First-principles data

Crystal; Space group; System; Functional; Remark; Result
UFe8Al4 intermetallic; C2/m, no. 12; -; r2SCAN; doubtful; "DOS near EF (about ±0.4 eV) 0.737 states/eV per atom; spin polarization near the Fermi level -37.93 %; largest atomic spin magnetic moment 2.502 Bohr magnetons"
La2CuAl3; P63/mmc; neutral Al vacancy, 36-atom cell; r²SCAN+SOC; -; DOS near EF (about ±0.4 eV) 0.557 states/eV per atom
HfNb5Mn4Ru2 intermetallic; I4mm, no. 107; far configuration; HSE06; -; DOS near EF (about ±0.4 eV) 0.280 states/eV per atom
HfSi2; C2/c; Al substituting for Hf, 1 in 10; HSE06; -; DOS near EF (about ±0.4 eV) 0.229 states/eV per atom
NiAl2O4 (nickel aluminate); I4_1/amd, no. 141; Ag replacing Ni (AgNi), 1/4 substitution; HSE06; -; "DOS near EF (about ±0.4 eV) 0.090 states/eV per atom; spin polarization near the Fermi level -70.77 %; cell spin magnetic moment 7 Bohr magnetons; largest atomic spin magnetic moment 2.035 Bohr magnetons"
ZrTiSe4 (zirconium titanium selenide); P2/m, no. 10; -; HSE06+D3(BJ); -; DOS near EF (about ±0.4 eV) 0.053 states/eV per atom
La8Ge5Bi; I-4; Si substituting for Ge (site 1 of 2), 1 in 10; PBEsol; -; DOS near EF (about ±0.4 eV) 0.645 states/eV per atom
ZrCu5Al7 intermetallic; C2, no. 5; neutral Zr on the Al site (ZrAl) (next to 9 Al, 4 Cu and 1 Zr), 26-site supercell; vdW-DF-cx; -; DOS near EF (about ±0.4 eV) 0.337 states/eV per atom
SrPtIn; P31m; Pb substituting for In, 1 in 9; OFR2; -; DOS near EF (about ±0.4 eV) 0.491 states/eV per atom
B2 nickel monoaluminide; -; Sb replacing Al (SbAl), 1/16 substitution; WC; -; DOS near EF (about ±0.4 eV) 0.410 states/eV per atom
Pt3Ag2 intermetallic; P1, no. 1; neutral vacancy on the Ag sublattice (VAg) (site 3 of 4), 30-site supercell; MS-B86bl; -; DOS near EF (about ±0.4 eV) 0.907 states/eV per atom
LaScZn4 intermetallic; F-43m, no. 216; -; TM; -; DOS near EF (about ±0.4 eV) 0.680 states/eV per atom